Formula, Space group, System, Theory, Calculated band gap [eV]
Hf2Zr2C3N, R-3m, +1% biaxial strain in the (0001) plane, DFT (PBEsol), 0.0
LaBiAl2O6, R32, -, revPBE, 2.6
ordered LiTa₀.₅Nb₀.₅O₃, "R3, #146", "+2.25% biaxial strain in (112̄0), no Poisson relaxation", HSE06@PBE, 5.3
RuTaNbO₆, "C2/m, #12", -, HSE03, 0.0